Simulation summary

| formula | space group | case | method | remark | result | experimental value |
|---|---|---|---|---|---|---|
| GaAlNAs | P3m1 | (11-20) face, 5.4 Å thin film | r2SCAN | - | surface formation energy 0.45 J/m^2 | - |
| GeSiO₄ | Cmmm | neutral point defect V_Ge, relative to the pure elements, supercell of 24 atoms | PBE | doubtful: it includes the strain energy of another functional's geometry | energy of formation 10.14 eV | - |
| 4H-ZnS | P6₃mc | (11-20) face, 9.5 Å thin film | PBE | doubtful: it includes the strain energy of another functional's geometry | surface formation energy 0.47 J/m^2 | - |
| GeSi₂N₄ | I-42d | neutral point defect Si_Ge, relative to the pure elements, supercell of 28 atoms | LDA | doubtful: it includes the strain energy of another functional's geometry | energy of formation -2.18 eV | - |
| θ-TaN | P-6m2 | (11-20) surface, 7.3 Å film | r2SCAN | - | nearest-neighbor distance averaged over all atoms 2.144 Å; film thickness (nucleus to nucleus) 5.703 Å; shortest interatomic contact 2.055 Å | - |
| 4H-Ag | P63/mmc | (0001) surface, 7.1 Å film | r2SCAN | - | surface formation energy 0.89 J/m^2 | Ag (Fm-3m): mean surface energy 1.13 J/m² |
| ScGaO₃ | R3c | - | PBE | - | theoretical largest energy gap near the Fermi level 3.908 eV; theoretical highest occupied to lowest unoccupied eigenvalue gap 3.908 eV | - |
| Ti₂IrPdSi₄ | Pm | neutral point defect Siᵢ, relative to the pure elements, supercell of 32 atoms | PET-OMat-S (machine-learned potential) | - | energy of formation 1.46 eV | - |
| wurtzite MgTe | P63mc | (11-20) surface, 4.6 Å film | LDA | - | theoretical lowest direct bandgap 3.209 eV | bulk MgTe (β, wurtzite, P63mc): band gap 3.49 eV (direct) |
| TaSe₂ | P6₃/mmc | - | optB86b-vdW | - | mean density of states in a window of roughly ±0.2 eV centred on EF 0.798 states/eV per atom | - |
| MoTe₄Br | P-1 | atomically thin sheet, 2-layer stack | LDA | - | VBM depth below vacuum 5.17 eV | - |
| Li₂TaNbO₆ | Amm2 | - | HSE06@PBE | - | theoretical energy band gap 5.40 eV | - |
| VMn7C2 | P4/mmm | - | LDA | doubtful | formation energy per atom 0.00 eV/atom | - |
| rock salt YBi | - | (001) face, 9.4 Å thin film | PBEsol | - | surface formation energy 0.59 J/m^2 | - |
| SnSi₂Ge₃ | P3m1 | point defect Al_Sn (site 1 of 2), 1 in every 8 substituted | LDA | - | theoretical highest occupied to lowest unoccupied eigenvalue gap 0.000 eV | - |
| ThGa₂ | I4₁/amd | point defect In_Ga, 25% In doping, +1.6% biaxial strain in the (001) plane | HSE03 | - | theoretical highest occupied to lowest unoccupied eigenvalue gap 0.000 eV | - |
| TaSiC₂ | R3m | - | MACE-MPA-0 (machine-learned potential) | - | stiffness matrix element C44 42.21 GPa | - |
| PtAu₅ | C2/m | (100) face, 21.2 Å thin film | PBE | - | mean density of states in a window of roughly ±0.2 eV centred on EF 0.373 states/eV per atom | - |
| TaNbC₂ | P-6m2 | (11-20) face, 4.6 Å thin film | PBE | - | E_vac − EF 3.92 eV | - |
| YSc2N3 | I4/mmm | (110) surface, 9.3 Å film | HSE06 | - | electron affinity (EA) 2.67 eV | - |
| SnGeSi | P3m1 | - | PBEsol | - | cell volume per atom 25.6 Å³ per atom | - |
| zinc blende AlAs | - | (110) face, 8.1 Å thin film | PBEsol+D3(BJ) | - | VBM depth below vacuum 5.32 eV | AlAs (F-43m): ionisation energy 6 eV |
| LaPd2Ge2 | I4/mmm | (100) surface, 8.8 Å film | PBEsol+SOC | doubtful: it includes the strain energy of another functional's geometry | surface formation energy 1.31 J/m^2 | - |
| MgY2Te4 | P-6m2 | - | PBE0 | - | theoretical largest energy gap near the Fermi level 2.521 eV; theoretical highest occupied to lowest unoccupied eigenvalue gap 2.521 eV | - |